Simulation summary

Within r2SCAN, a (10-10) slab of PrCuPb in P63/mmc (outermost layer half a layer of Pr, subsurface CuPb) is found to have a tensile surface stress τ averaged over in-plane directions of 0.0 N/m. Silicon substituting for nitrogen in MgNH in P6/m (site 6k at 0.08 0.35 0.5) was studied in r2SCAN with HSE06 band edges (remark: further charges may be stable), where its (+3/+1) charge transition level above the VBM equals 1.72 eV, its (+3/+1) charge transition level below the CBM equals 1.79 eV, its (+1/0) charge transition level above the VBM equals 1.89 eV, its donor ionization energy (+1/0) equals 1.62 eV, its acceptor ionization energy (0/-1) equals 2.85 eV and its (0/-1) charge transition level below the CBM equals 0.66 eV.